Simulation summary

* Mo2CoB2 (Immm), (211) surface: RPBE (remark: on (211), nearest to B and Mo) final-state energy EFS for N2 dissociation (adjacent fragments, RPBE) -1.45 eV
* YOs2B2 (I4/mmm), (001) surface: RPBE (remark: on (001), nearest to B and Os) final-state energy EFS for N2 dissociation (adjacent fragments, RPBE) 0.91 eV
* YNi2Zn3 (P6/mmm), (30-31) facet: RPBE (remark: on (30−31), next to Ni, Y and Zn) final-state energy EFS for N2 dissociation (adjacent fragments, RPBE) -0.99 eV
* CrCoP (P-62m), (11-21) facet: RPBE (remark: on the CoP side of (11−21), next to Co and Cr) final-state energy EFS for N2 dissociation (adjacent fragments, RPBE) -1.55 eV
* Th4Fe4AlSi3 (P4mm), (001) facet: RPBE (remark: on the first side of (001), next to Al, Fe, Si and Th) final-state energy EFS for N2 dissociation (adjacent fragments, RPBE) -1.73 eV
* LaMnSi (P4/nmm), (001) facet: RPBE (remark: on (001), next to La, Mn and Si) final-state energy EFS for N2 dissociation (adjacent fragments, RPBE) -0.81 eV
* La4InTe3 (Pm-3m), (100) surface: RPBE (remark: on the La2InTe side of (100), next to In and La) final-state energy EFS for N2 dissociation (adjacent fragments, RPBE) -2.06 eV
* SmCo2P2 (I4/mmm), (001) facet: RPBE (remark: on (001), nearest to P) final-state energy EFS for N2 dissociation (adjacent fragments, RPBE) -0.70 eV